| Formula | Space group | System | Theory | Result |
|---|---|---|---|---|
| Ba₂Cu₂O₃ | - | film with its surfaces parallel to the (100) planes, thickness t ≈ 13 Å (ordered-cell indices) | HISS | ionization potential (IP) 5.0 eV |
| PtCo₂NiIrAl₅ | No. 8 | - | r²SCAN | density of states within about 0.4 eV of the Fermi energy 0.272 states/eV per atom; spin polarization near the Fermi level 20.11 %; maximum atom-resolved spin moment 1.303 Bohr magnetons |